Relaxed structures from a DFT study of these cases:
- cleavage on the (111) plane of NbC (Fm-3m)
- the (111) surface of NbC (Fm-3m)

They can include metastable forms, forms that only their symmetry keeps from distorting, and reference structures, such as a clean host or a free molecule. Many lattices were held, and may come from another functional. Learned potentials proposed many of the starting structures, and made any amorphous part.

A slab (24 C and 24 Nb atoms), relaxed in r2SCAN with the first 12 atoms held:
48
Lattice="6.3387 0 0 3.1694 5.4895 0 0 0 28" pbc="T T F"
Nb 1.585 0.915 12.719
Nb 4.754 0.915 12.719
Nb 3.169 3.659 12.719
Nb 6.339 3.659 12.719
C 0 0 14.013
C 3.169 0 14.013
C 1.585 2.744 14.013
C 4.754 2.744 14.013
Nb 3.169 1.83 15.307
Nb 6.339 1.83 15.307
Nb 4.754 4.574 15.307
Nb 7.924 4.574 15.307
C 0.818 0.472 5.767
C 1.925 1.111 6.092
C 9.21 5.317 6.09
Nb 3.15 1.819 7.638
Nb 6.37 1.779 7.592
Nb 4.726 4.626 7.592
Nb 7.98 4.607 7.6
C 6.328 3.653 8.735
C 1.572 0.908 8.829
C 4.761 0.888 8.778
C 3.15 3.679 8.778
Nb 7.899 2.746 10.084
Nb 4.768 2.752 10.083
Nb 6.328 5.467 10.084
Nb 9.49 5.478 10.108
C 3.169 1.83 11.401
C 6.333 1.827 11.394
C 4.749 4.571 11.394
C 7.921 4.573 11.398
C 1.584 0.914 16.615
C 4.753 0.916 16.63
C 3.17 3.658 16.63
C 6.337 3.658 16.632
Nb 4.752 2.743 17.947
Nb 7.923 2.768 17.929
Nb 6.358 5.477 17.929
Nb 9.488 5.478 17.926
C 3.177 1.834 19.246
C 6.329 1.835 19.246
C 4.754 4.563 19.246
C 7.922 4.573 19.268
Nb 1.584 0.914 20.297
Nb 4.753 1.002 20.467
Nb 3.244 3.615 20.467
Nb 6.262 3.615 20.467
C 4.752 2.743 21.588
